Simulation summary

compound; space group; system; functional; average displacement of first-nearest-neighbor atoms away from the defect site [angstrom]; largest atomic shift in the host crystal [angstrom]
AsSbU; P4/nmm; neutral Sb vacancy defect, 24-atom supercell; DFT (PBEsol); -0.023; 0.081
zirconium palladium phosphide (Zr3Pd4P4); Immm; neutral Pd on the Zr site (14-fold site), 33-atom supercell; r2SCAN meta-GGA; 0.002; 0.141
β-indium monoselenide; -; neutral In vacancy defect, 32-atom supercell; r2SCAN+D3(BJ); -0.736; 1.345
In6GaAlN8; Cm; neutral N vacancy (site 4 of 8), 32-atom cell; r2SCAN meta-GGA; -0.004; 0.202
Ge3OZr5; P63/mcm; neutral O vacancy defect, 36-atom supercell; r2SCAN meta-GGA; 0.032; 0.050
osmium thallium chloride (OsTlCl6); R-3m; neutral Cl on the Os site, 32-atom supercell; r2SCAN meta-GGA; 0.029; 0.077
C8Si7Sn; C2; neutral Si vacancy defect (site 4 of 4), 48-atom supercell; r2SCAN meta-GGA; 0.207; 0.226
V-W-Mn compound V3WMn4; Pmmm; neutral vanadium vacancy defect (14-fold site), 32-atom supercell; r2SCAN meta-GGA; -0.008; 0.078